{"formula": "clean Ru(0001)", "case": "reaction Ru(EtCp)2 → C14H17Ru* + H* (by C-H scission; Ru(EtCp)2 = bis(ethylcyclopentadienyl)ruthenium) at a full inhibitor layer of chlorotrimethylsilane (bound by SiMe3Cl → SiC3H8Cl* + ½ H2; 1.9 per nm²), supercell area of 1.57 nm²", "xc": "r2SCAN+rVV10", "remark": "an unconfirmed saddle; other bonds change too; the inhibitors move aside, over an unknown barrier", "atoms-in-molecules (AIM) charge of the reacting C atom at the transition state [e]": -0.34, "atoms-in-molecules (AIM) charge of the reacting H atom at the transition state [e]": 0.07}
{"formula": "OH-terminated amorphous SiO2 (4.1 OH nm⁻²)", "case": "reaction [C5H8O2]H* + RuO4 → [C5H8O2]ORuO2(OH)* at a full inhibitor layer of pivalic acid (bound by tBuCOOH + OH* → C5H9O2* + H2O; 2.8 per nm²), less one molecule per cell,, supercell area of 1.45 nm²", "xc": "r2SCAN+rVV10", "remark": "one patch of a glass that a learned potential made; the slab has a lower form", "atoms-in-molecules (AIM) charge of the reacting C atom at the transition state [e]": -0.11, "atoms-in-molecules (AIM) charge of the reacting H atom at the transition state [e]": 0.43}